{"compound": "antipolar o-Hf0.5Zr0.5O2 (011) film (Pbca, freestanding, 3 cation layers thick)", "system": "indexing cell: 10.0 × 5.2 × 5.1 Å, cation order: alternating Hf/Zr planes, adsorbates: none", "method": "r²SCAN+rVV10", "remark": "not checked against measurements; the film left that phase as it relaxed, and what it became depends on the search", "mean bond length of O bound to 2 cations (at the face with the higher vacuum level) [Å]": 1.98, "mean Bader charge of O bound to 2 cations (at the face with the higher vacuum level) [e]": -1.23, "mean bond length of O bound to 3 cations (at the face with the higher vacuum level) [Å]": 2.15, "mean Bader charge of O bound to 3 cations (at the face with the higher vacuum level) [e]": -1.33}
{"compound": "unsupported 7-cation-layer (110) slab cleaved from ferroelectric o-HfO2 (Pca21)", "system": "polar axis [001], no adsorbates", "method": "r²SCAN+rVV10", "remark": "not checked against measurements", "mean bond length of O bound to 2 cations (at the face with the lower vacuum level) [Å]": 2.00, "mean Bader charge of O bound to 2 cations (at the face with the lower vacuum level) [e]": -1.26, "mean bond length of O bound to 3 cations (at the face with the lower vacuum level) [Å]": 2.10, "mean Bader charge of O bound to 3 cations (at the face with the lower vacuum level) [e]": -1.31}
{"compound": "antipolar o-ZrO2 (100) film (Pbca, freestanding, 6 cation layers thick)", "system": "orientation given for a 10.1 × 5.3 × 5.1 Å bulk cell, 1×2 slab cell, adsorbate-free", "method": "r²SCAN+rVV10", "remark": "not checked against measurements", "mean bond length of O bound to 2 cations (at the surface) [Å]": 1.99, "mean bond length of O bound to 4 cations (at the surface) [Å]": 2.23}
{"compound": "free-standing brookite TiO2(010) slab with 7 cation layers", "system": "indices defined for lattice constants 9.2, 5.4, 5.1 Å, nothing adsorbed", "method": "r²SCAN+rVV10", "remark": "not checked against measurements", "mean bond length of O bound to 2 cations (at the surface) [Å]": 1.83, "mean Bader charge of O bound to 2 cations (at the surface) [e]": -1.08, "mean bond length of O bound to 3 cations (at the surface) [Å]": 1.94, "mean Bader charge of O bound to 3 cations (at the surface) [e]": -1.17}